At the r2SCAN+U+rVV10 level, TlCu2MoCl8 (space group P-1, #2) shows a formation energy of -0.92 eV per atom. At the r2SCAN+rVV10 level, C7H16ClNO4 (space group P21, #4) shows a formation energy of -0.48 eV per atom. At the r2SCAN level, PdAg7 (space group Fm-3m, #225) shows a formation energy of -0.04 eV per atom. At the r2SCAN level, Nb4WRh (space group P2/m, #10) shows a formation energy of -0.19 eV per atom.